compound, space group, case, functional, remark, result
MnPtNi, P3m1, cell parameters taken from MnFeNi, DFT (PBE), -, density of states within about 0.2 eV of the Fermi level 1.206 states/eV per atom; mean Fermi velocity 3.503 10⁵ m/s
NbN, P63mc, -, r2SCAN meta-GGA, -, density of states within about 0.2 eV of the Fermi level 0.265 states/eV per atom; mean Fermi velocity 3.416 10⁵ m/s
S, Pbam, -, DFT (PBE), -, density of states within about 0.2 eV of the Fermi level 0.453 states/eV per atom; mean Fermi velocity 8.358 10⁵ m/s
InSnO3Br, Pmmm, +0.8% (001) biaxial strain, DFT (PBEsol), doubtful, density of states within about 0.2 eV of the Fermi level 0.127 states/eV per atom
CrB4, Immm, -, revTPSS, -, density of states within about 0.2 eV of the Fermi level 0.097 states/eV per atom
rock salt VN, -, -, r2SCAN meta-GGA, -, density of states within about 0.2 eV of the Fermi level 0.828 states/eV per atom; mean Fermi velocity 4.483 10⁵ m/s
Hf3Zr, Pmm2, "+2.4% biaxial strain in (010), no Poisson relaxation", DFT (PBE), -, density of states within about 0.2 eV of the Fermi level 0.816 states/eV per atom; mean Fermi velocity 3.453 10⁵ m/s
Ru2Co, P-62m, -, DFT (PBEsol), -, "density of states within about 0.2 eV of the Fermi level 1.186 states/eV per atom; Drude plasma energy (mean over directions) 4.665 eV; Drude plasma energy (in the basal plane) 4.210 eV; Drude plasma energy (along c) 5.463 eV; resistivity times mean free path, ρλ (mean over directions) 7.838 10⁻¹⁶ Ω m²; resistivity times mean free path, ρλ (in the basal plane) 9.775 10⁻¹⁶ Ω m²"